First-principles data

HSE06 gives Cs2RbAsF6 (No. 225) (-0.8% uniaxial deformation along [110]) a cell volume per atom of 21.5 A^3/atom.
HSEsol predicts that HfAg5 (No. 123) has an electronic DOS in a window of about ±0.2 eV centered on the Fermi energy of 0.433 states/eV per atom.
r²SCAN+rVV10 gives Y4CNO2 (No. 139) an electronic DOS in a window of about ±0.2 eV centered on the Fermi energy of 0.174 states/eV per atom.
PET-OMat-S (machine-learned potential) gives TaHf4VC3 (P3m1) (remark: without LO-TO splitting) a highest Γ-point phonon frequency of 608 cm⁻¹.
PBEsol gives MnPd2Pt (No. 123) a calculated band gap of 0.00 eV.
PBEsol predicts that MgZn5Se6 (No. 156) (remark: without LO-TO splitting) has a highest Γ-point phonon frequency of 323 cm⁻¹.
rVV10 predicts that Nb3VS10 (No. 6) (remark: doubtful: the gap is so narrow that the bands may be inverted) has an electron effective mass of 0.40 m_0.
r²SCAN gives WPt2In (P4/mmm) an electronic DOS in a window of about ±0.2 eV centered on the Fermi energy of 0.582 states/eV per atom, a direction-averaged Drude plasma frequency of 5.642 eV, a free-carrier plasma energy in the ab plane of 5.633 eV, a c-axis Drude plasma frequency of 5.658 eV, a direction-averaged ρλ of 10.86 10⁻¹⁶ Ω m² and a basal-plane ρλ of 10.92 10⁻¹⁶ Ω m².
PBEsol predicts that BeZnS2 (No. 115) (remark: without LO-TO splitting) has a highest Γ-point phonon frequency of 568 cm⁻¹.
HSE06 predicts that Ru3PtAl4 (No. 47) (remark: without LO-TO splitting) has a highest Γ-point phonon frequency of 359 cm⁻¹.
PBEsol gives C15 TaV2 (No. 227) a ρ(300 K) of 81.2 uOhm cm.
r²SCAN+SOC predicts that EuAgSeF (No. 129) (+1% uniaxial deformation along [110]) has a net magnetic moment μ of 1.74 Bohr magnetons per atom.
rSCAN gives WIr7 (No. 225) a heat of formation of -0.14 eV per atom.
MACE-MPA-0 (machine-learned potential) gives NaBaLaBr6 (No. 143) (remark: without LO-TO splitting) a highest Γ-point phonon frequency of 139 cm⁻¹.
RS-DDH gives trilithium antimonide (No. 225) ([110]–[001] shear strain: +1.2%) a calculated band gap of 1.21 eV. In the lab, unstrained Li3Sb (β, Fm-3m) shows a band gap of 1.25 eV.
r²SCAN predicts that Y2ScInN4 (R3m) has a heat of formation of -1.52 eV per atom.
r²SCAN+SOC predicts that Mo5W3 (P4/mmm) (on the lattice of Ta5W3) has an electronic DOS in a window of about ±0.2 eV centered on the Fermi energy of 0.493 states/eV per atom.
TM predicts that Ba2TaSnO6 (No. 123) (+1.5% uniaxial deformation along [110]) has a calculated band gap of 0.00 eV.
r²SCAN+SOC gives Ba4Mg2CuAuSn4 (Imm2) a cell volume per atom of 33.3 A^3/atom.
PBEsol predicts that Cs2HfCl4Br2 (No. 139) has a cell volume per atom of 32.3 A^3/atom.
r²SCAN+rVV10 gives BeMg3S2Se2 (No. 160) (remark: doubtful: it includes the strain energy of another functional's geometry) a heat of formation of -1.40 eV per atom.
PBEsol gives W3Ir (Pm-3n) (remark: without LO-TO splitting) a highest Γ-point phonon frequency of 261 cm⁻¹.
MACE-MPA-0 (machine-learned potential) predicts that Zn4InGaO7 (No. 194) (biaxial ε∥ = +2.4%, (0001) plane) has a cell volume per atom of 12.7 A^3/atom.
r²SCAN gives NaBa4AuC2O10 (I-42m) (at 12 GPa) a static dielectric constant of 10.9.